DFT results

With DFT (r2SCAN), we obtain for Li3AgF5 (R-3c) a density ρ of 3.95 g/cc and a crystal binding energy relative to isolated atoms of 3.66 eV atom⁻¹.

Calculations on corundum-type Ti2O3 (R-3c) with DFT-PBE yield a density ρ of 4.54 g/cc, an energy relative to competing phases of -22 meV/atom, a crystal binding energy relative to isolated atoms of 6.87 eV atom⁻¹ and a density of states at the Fermi energy of 0.41 per eV per atom. When it is measured, the density is 4.585 g/cm³ (X-ray density) and the cohesive energy is 6.666 eV per atom.

With r2SCAN+rVV10, we obtain for Cs₂PtAs₂ (Cmcm, No. 63) a density ρ of 6.12 g/cc, an energy relative to competing phases of -22 meV/atom and a crystal binding energy relative to isolated atoms of 3.41 eV atom⁻¹.

Calculations on Hf₃Se₂S₄ (P3̄m1, No. 164) with r2SCAN+rVV10 yield a density ρ of 6.51 g/cc, an energy relative to competing phases of 6 meV/atom and a crystal binding energy relative to isolated atoms of 5.91 eV atom⁻¹.